First-principles data

formula  case  functional  remark  result
single Br atom on freestanding graphene with one N-substituted nanopore (six-carbon ring removed, all 6 rim C atoms replaced)  -  HSE06-D3(BJ) on r2SCAN+rVV10 geometries  r2SCAN+rVV10 missed the one such barrier measured; partly strain, at r2SCAN+rVV10's lattice constant  ΔE‡ for passage through the sheet (from the landing site) 0.81 eV; saddle-point energy for passage through the sheet relative to the isolated atom 0.38 eV; ETS for penetration relative to ½ Br2 1.53 eV; energy relative to an adatom on the pristine sheet, at the transition state for passing through 0.96 eV
single V atom adsorbed on a free-standing 1H-MoS2 monolayer containing one substitutional Re at one Mo site  -  RPBE on r2SCAN+rVV10 geometries  not checked against measurements; a trap on the path costs more to leave; assumes that the spin changes freely  Eb for penetration through the sheet, from the landing site 1.22 eV
one lead atom on an unsupported 1T-PtSe2 monolayer with two selenium vacancies, one on each side, at the closest possible distance  -  HSE06+rVV10 on r2SCAN+rVV10 geometries  not checked against measurements; leaving the opening costs more  Eb for penetration through the sheet, from the landing site 1.28 eV
one lead atom on an unsupported 1T-HfS2 monolayer with two sulfur vacancies, one on each side, at the closest possible distance  -  r2SCAN+rVV10  not checked against measurements; assumes that the spin changes freely  Eb for penetration through the sheet, from the landing site 1.16 eV
single Pb atom on free-standing graphene with a six-atom vacancy (one ring removed) whose 6 edge atoms are each terminated by one F  -  rev-vdW-DF2 on r2SCAN+rVV10 geometries  not checked against measurements; a trap on the path costs more to leave  Eb for penetration through the sheet, from the landing site 0.81 eV
one Zn atom on substrate-free monolayer 1H-WSe2 with an isolated O_Se point defect in the top Se sublayer  -  RPBE on r2SCAN+rVV10 geometries  not checked against measurements  activation energy for passing through the sheet from above, starting from the landing site 4.79 eV; penetration barrier from below, relative to the landing site 4.89 eV
one H atom on a free-standing h-BN sheet, one layer thick, with a 21.8° tilt boundary of pentagonal and heptagonal rings containing B–B bonds  the relaxed defect's faces differ, one named the top side  RPBE-D3(0) on r2SCAN+rVV10 geometries  r2SCAN+rVV10 missed the one such barrier measured; the atom probably desorbs more easily than it passes; partly strain, at r2SCAN+rVV10's lattice constant  top-to-bottom penetration barrier from the landing site 1.64 eV; barrier to pass through the sheet from where it lands, from below 1.19 eV
one yttrium atom on an unsupported 1T-HfSe2 monolayer with two selenium vacancies, one on each side, at the closest possible distance  -  r2SCAN+rVV10  not checked against measurements; may not be converged; the empty opening is metastable  Eb for penetration through the sheet, from the landing site 1.33 eV; penetration barrier through the sheet from the most stable site 1.37 eV